r2SCAN meta-GGA run on EuRu2C2 [Fddd] finished: E_f = -0.14 eV atom⁻¹